KCsMg2As2 in P4mm by PET-OMAD-S (machine-learned potential) => E_f -0.68 eV per atom
Mg₃NbIr₄ in P4/mmm by r2SCAN => E_f -0.57 eV per atom
GaAlTe3 in R32 by r2SCAN => E_f -0.29 eV per atom
Sr2OsRuFe2Si4 in C222 by r2SCAN (remark: not the ground state) => E_f -0.45 eV per atom
Mg₃Zn₃S₅Se in P3m1 by PET-OMAD-S (machine-learned potential) => E_f -1.08 eV per atom
Ru₃GeSi₂ in P4/mmm by HSE06 (remark: doubtful: it includes the strain energy of another functional's geometry) => E_f -0.68 eV per atom
Mg₂Co₃As in R3̄m by PBEsol => E_f -0.20 eV per atom
BaSi₂ in I4₁/amd by HSE06 (remark: doubtful: it includes the strain energy of another functional's geometry) => E_f -0.32 eV per atom [measured: BaSi2 (Pnma): formation enthalpy -36.6 kcal/mol, or -0.529 eV/atom (298 K)]
AuHg2BSe4 in I-4 by r2SCAN => E_f -0.11 eV per atom
V₆N₂O in P3̄1m by rMS-RPBEl => E_f -0.88 eV per atom
K2PdO3 in C2/m by SevenNet-l3i5 (machine-learned potential) => E_f -0.85 eV per atom
ZrCuSi₂ in P4/nmm by PBEsol => E_f -0.62 eV per atom
YIr3B2 in P6/mmm by LDA (remark: doubtful: it includes the strain energy of another functional's geometry) => E_f -0.73 eV per atom
Zn2NiCu in P4/mmm by LDA (remark: doubtful: it includes the strain energy of another functional's geometry) => E_f -0.19 eV per atom
InGaY₄Sb₆ in Cm by AM05 (remark: doubtful: it includes the strain energy of another functional's geometry) => E_f -0.48 eV per atom
Ti₄WRu₃ in I4/mmm by r2SCAN-L => E_f -0.54 eV per atom
ZrIr₂Pd in P4/mmm by HSE06 => E_f -0.81 eV per atom
half-Heusler TiCoAs by r2SCAN => E_f -0.89 eV per atom
MoCrB₂ in Amm2 by TPSS (remark: doubtful: it includes the strain energy of another functional's geometry) => E_f -0.50 eV per atom
TiNbAu in P-3m1 by OFR2 => E_f -0.26 eV per atom
Sc₂O₂S in P3̄m1 by TM => E_f -3.16 eV per atom [measured: Sc2O2S (hexagonal, P63/mmc): formation enthalpy -3.789 eV/atom (298 K)]
Sr2N2H in C2/c by r2SCAN => E_f -0.65 eV per atom
BaCa2O3 in Immm by r2SCAN => E_f -2.96 eV per atom
Mg₃CuGa₂Al₃ in P6̄2m by vdW-DF3-opt1 => E_f -0.18 eV per atom
BaSrZn₄ in Imm2 by r2SCAN+D3(BJ)+SOC => E_f -0.20 eV per atom
Mg₃Y₂O₆ in R3m by r2SCAN+D3(BJ)-ATM (remark: doubtful: it includes the strain energy of another functional's geometry) => E_f -3.20 eV per atom
Ti₄NiAg in P4/mmm by r2SCAN => E_f -0.17 eV per atom
MnPtBr₆ in R3̄ by r2SCAN+rVV10 (remark: doubtful: it includes the strain energy of another functional's geometry) => E_f -0.83 eV per atom
ScZrSn in I4mm by AM05 => E_f -0.44 eV per atom
Al₄N₂PAs in I4̄2m by LDA (remark: doubtful: it includes the strain energy of another functional's geometry) => E_f -0.80 eV per atom
BaZnIn₃ in I4̄m2 by r2SCAN+D4+SOC => E_f -0.44 eV per atom
Bi₂AsN in P4/mmm by optB88-vdW => E_f 0.65 eV per atom